Compound & Space group & Theory & Result \\
\hline
GaAlPd$_{2}$ & P4/mmm, No. 123 & PET-OMat-S (machine-learned potential) & C44 59.41 GPa; Poisson's ratio (Hill) 0.374; speed of sound (longitudinal, polycrystalline) 4.673 km/s; speed of sound (shear waves, polycrystal) 2.097 km/s; Θ$_{D}$ (elastic) 286.7 K \\
MgNa$_{2}$GeTe$_{4}$ & I$\bar{4}$2m, No. 121 & PBEsol & C44 8.66 GPa; Poisson's ratio (Hill) 0.339 \\
AlKGe & P$\bar{6}$m2, No. 187 & MACE-MPA-0 (machine-learned potential) & C44 13.83 GPa; Poisson's ratio (Hill) 0.241; speed of sound (longitudinal, polycrystalline) 4.722 km/s; speed of sound (shear waves, polycrystal) 2.758 km/s; Θ$_{D}$ (elastic) 296.6 K \\
Zn$_{2}$AuTi & F$\bar{4}$3m, No. 216 & PBEsol & C44 73.91 GPa; orientationally averaged unscreened plasma frequency 4.302 eV; bulk resistivity × MFP, directional mean 12.86 10⁻¹⁶ Ω m²; Poisson's ratio (Hill) 0.399 \\
TaAu$_{3}$S$_{4}$ & P$\bar{4}$3m, No. 215 & PBEsol & C44 15.33 GPa; Poisson's ratio (Hill) 0.284; speed of sound (longitudinal, polycrystalline) 3.070 km/s; speed of sound (shear waves, polycrystal) 1.685 km/s; Θ$_{D}$ (elastic) 190.8 K \\
Ga$_{5}$As$_{4}$Sb & I$\bar{4}$m2, No. 119 & PBEsol & C44 49.33 GPa; Poisson's ratio (Hill) 0.245; estimated Vickers hardness (empirical correlation) 5.994 GPa; speed of sound (longitudinal, polycrystalline) 4.676 km/s; speed of sound (shear waves, polycrystal) 2.717 km/s; Θ$_{D}$ (elastic) 312.1 K \\
Ba$_{2}$SbZnN & P4/mmm, No. 123 & r²SCAN & C44 25.00 GPa; Poisson's ratio (Hill) 0.248; speed of sound (longitudinal, polycrystalline) 3.766 km/s; speed of sound (shear waves, polycrystal) 2.180 km/s; Θ$_{D}$ (elastic) 235.6 K \\
MgTlSb & P4/nmm & PET-OMAD-S (machine-learned potential) & C44 2.14 GPa; Poisson's ratio (Hill) 0.388; speed of sound (longitudinal, polycrystalline) 2.456 km/s; speed of sound (shear waves, polycrystal) 1.051 km/s; Θ$_{D}$ (elastic) 115.9 K \\
Cd$_{2}$BaSb & P4mm, No. 99 & HSE06 & C44 9.50 GPa \\
Pt$_{3}$SrSi$_{2}$ & P6/mmm, No. 191 & PET-MAD-S 1.6 (machine-learned potential) & C44 56.65 GPa; Poisson's ratio (Hill) 0.304; speed of sound (longitudinal, polycrystalline) 4.516 km/s; speed of sound (shear waves, polycrystal) 2.398 km/s; Θ$_{D}$ (elastic) 306.9 K \\
Rh$_{2}$ZnMgN$_{2}$ & P4/mmm, No. 123 & PET-OMAD-S (machine-learned potential) & C44 62.19 GPa; Poisson's ratio (Hill) 0.301; speed of sound (longitudinal, polycrystalline) 6.113 km/s; speed of sound (shear waves, polycrystal) 3.261 km/s; Θ$_{D}$ (elastic) 478.2 K \\
NiPdLaP$_{2}$ & I$\bar{4}$m2, No. 119 & MACE-MPA-0 (machine-learned potential) & C44 58.58 GPa; Poisson's ratio (Hill) 0.328; speed of sound (longitudinal, polycrystalline) 5.196 km/s; speed of sound (shear waves, polycrystal) 2.631 km/s; Θ$_{D}$ (elastic) 344.7 K \\